DFT results

Formula; Symmetry; Theory; States at the Fermi level [per eV per atom]
Hf3MnFe2; P4/mmm; DFT-r2SCAN; 0.67
NbBS; P-3m1; r2SCAN+rVV10; 0.20
ThNiPH; P4/nmm; DFT-r2SCAN; 0.093
LaCu4Si2; Cmmm; DFT-r2SCAN; 0.29
Ni3Ru2Ir4; C2/m; DFT-r2SCAN; 1.06
PdAg4Sn; C2/m; DFT-r2SCAN; 0.32
Ba8In3Ga2; Cmmm; DFT-r2SCAN; 0.79
Pd2InSi; Pmmn; DFT-r2SCAN; 0.28
FeCoGaAl; Pmmm; DFT-r2SCAN; 0.41
Cu14AuGa; Amm2; DFT-r2SCAN; 0.30
Sr2CuZrS5; Cmc21; DFT-r2SCAN; 0.35
Sr2Au3Al; Fmmm; DFT-r2SCAN; 0.56
ScPd8In2; C2/m; DFT-r2SCAN; 0.43
Ir6Zn5Ga; Immm; DFT-r2SCAN; 0.47
Mg3Cu4Al2; C2/m; DFT-r2SCAN; 0.26
TiTa2Al; P4/mmm; DFT-r2SCAN; 1.01
Pd2Pt3Ga2; C2/m; DFT-r2SCAN; 0.45
Hf2Ti3Ga4; P21/c; DFT-r2SCAN; 0.56
BaIrIn3; I4mm; DFT-r2SCAN; 0.63
Fe3PdAs8; P2/m; DFT-r2SCAN; 0.22
Sc6IrSb2; P-62m; DFT-r2SCAN; 0.57
Y4HfIr5; P4/mmm; DFT-r2SCAN; 0.36
Ti2Ta8Ru; C2/m; DFT-r2SCAN; 1.16
ordered Au2Ga0.5Al0.5; P21/c; DFT-r2SCAN; 0.29
BaPdCuSi; R3m; DFT-r2SCAN; 0.39
PrSiAs3; Pna21; DFT-r2SCAN; 0.073
Sr2MgNbO6; Fm-3m; DFT-r2SCAN; 0.32
K3Li2F6; Fmmm; DFT-r2SCAN; 0.30
FeAl6Si2; P-62m; DFT-r2SCAN; 0.19
ordered Ba0.5Ca0.5Sb2; Pm; r2SCAN+rVV10; 0.054
ScMg2Pd2; C2/m; DFT-r2SCAN; 0.35
YZrZn4; Pmmm; DFT-r2SCAN; 0.67